Calculated properties

niobium cobalt silicide (NbCo₂Si) (Fm3̄m, cubic) | HSE | theoretical electronic band gap 0.0 eV
Co-Au-Sn compound Co₂AuSn₄ (R3̄m, rhombohedral), under 2.5 GPa pressure | DFT-LDA | theoretical electronic band gap 0.0 eV
Li₂MnSiSe₄ (I4̄2m, tetragonal), +2.25% (001) biaxial strain, out-of-plane dimension fixed | MS2 | theoretical electronic band gap 2.0 eV
sulfur (S) (P3₂21, trigonal), under 1 GPa pressure | evGW0@r2SCAN | theoretical electronic band gap 3.9 eV; vs expt.: S (orthorhombic, Fddd) at ambient pressure: band gap 2.6 eV
CuAu-type NiPt, +2.4% (100) biaxial strain, out-of-plane dimension fixed | DFT-LDA | theoretical electronic band gap 0.0 eV; vs expt.: unstrained Pt0.5Ni0.5 (alloy, disordered fcc, Fm-3m): band gap 0 eV (a metal, no gap)
Ca₄Bi₃SbO₁₄ (C2/m, monoclinic) | rMS-RPBEl | theoretical electronic band gap 0.8 eV
titanium nickel zinc germanide (TiNi₄Zn₂Ge) (P4/mmm, tetragonal), P4/mmm chemical order, 67% hetero-pairs | HSE | theoretical electronic band gap 0.0 eV
titanium dioxide (TiO₂) (P6₃/mmc, hexagonal) | LAK | theoretical electronic band gap 3.9 eV; vs expt.: TiO2 (TiO2(B)): band gap 3.0 eV (n-type)